Simulation summary

[r2SCAN+rVV10] α-cristobalite SiO2(101) surface with a single-silanol density of 4.9 nm⁻², reaction O-Hf(C5H5)(NMe2)2* → O-Hf(C5H5)(NMeCH2)* + HNMe2 (hydrogen transfer between ligands; following O-H* + HfCp(NMe2)3 → O-Hf(C5H5)(NMe2)2* + HNMe2; the grafted Hf is bonded to one O of the surface), cell cross-section 1.63 nm² parallel to the surface: Bader charge of the reacting Hf atom at the transition state = 2.40 e, Bader charge of the reacting C atom at the transition state = -0.06 e, Bader charge of the reacting H atom at the transition state = 0.34 e, Bader charge of the reacting N atom at the transition state = -1.23 e
[r2SCAN+rVV10] amorphous HfO2 surface with an F coverage of 6.7 nm⁻², ligand transfer F* + AlCl(CH3)2 → Cl* + AlF(CH3)2, which hands Cl to a top Hf atom (originally bonded to 5 F and 1 O), simulation cell with a 1.19 nm² cross-section parallel to the surface (remark: one patch of a glass that a learned potential made; the surface is metastable, as it has a lower form): Bader charge of the reacting Hf atom at the transition state = 2.78 e, Bader charge of the reacting F atom at the transition state = -0.85 e, Bader charge of the reacting Al atom at the transition state = 2.45 e, Bader charge of the reacting Cl atom at the transition state = -0.78 e